Calculations on a 3-layer stack of H-MoTe2 in AbA BcB CbC stacking (site letters run upward through the stack, cations lowercase and anions uppercase) with DFT-LDA (remark: not checked against measurements) yield a lattice constant a (taken from the isolated layer and kept fixed) of 3.465 Å, an out-of-plane potential difference (top minus bottom, in vacuum) of -69.9 mV and a vertical electric polarisation P_2D (upwards taken as positive) of -0.619 pC/m.

Calculations on a 5-layer stack of WS2 in AbA CaC AbA BcB CbC stacking (site letters run upward through the stack, cations lowercase and anions uppercase) with DFT-LDA (remark: not checked against measurements) yield a lattice constant a (taken from the isolated layer and kept fixed) of 3.131 Å, an out-of-plane potential difference (top minus bottom, in vacuum) of -78.0 mV and a vertical electric polarisation P_2D (upwards taken as positive) of -0.691 pC/m.

With rev-vdW-DF2, we obtain for an antiparallel bilayer of MoS2 sliding from AbA BaB to AbA CbC stacking (site letters run upward through the stack, cations lowercase and anions uppercase) (remark: not checked against measurements) a lattice constant a (taken from the isolated layer and kept fixed) of 3.163 Å.

With DFT-LDA, we obtain for a 4-layer stack of BN in Ab Bc Cb Ba stacking (site letters run upward through the stack, cations lowercase and anions uppercase) (remark: not checked against measurements) a lattice constant a (taken from the isolated layer and kept fixed) of 2.489 Å, an out-of-plane potential difference (top minus bottom, in vacuum) of 301.6 mV and a vertical electric polarisation P_2D (upwards taken as positive) of 2.670 pC/m.

Calculations on a 3-monolayer WSe2 film with AbA–BcB–CaC stacking order (site letters run upward through the stack, cations lowercase and anions uppercase) with optB86b-vdW (remark: not checked against measurements) yield a lattice constant a (taken from the isolated layer and kept fixed) of 3.297 Å, an E_b per interface of 24.75 meV Å⁻², an out-of-plane potential difference (top minus bottom, in vacuum) of -101.4 mV and a vertical electric polarisation P_2D (upwards taken as positive) of -0.898 pC/m.

With optB86b-vdW, we obtain for a stack of 7 MoSe2 monolayers arranged as AbA BcB CaC AbA BcB CaC AbA (site letters run upward through the stack, cations lowercase and anions uppercase) (remark: not checked against measurements) a lattice constant a (taken from the isolated layer and kept fixed) of 3.291 Å, an E_b per interface of 24.98 meV Å⁻², an out-of-plane potential difference (top minus bottom, in vacuum) of -316.5 mV and a vertical electric polarisation P_2D (upwards taken as positive) of -2.802 pC/m.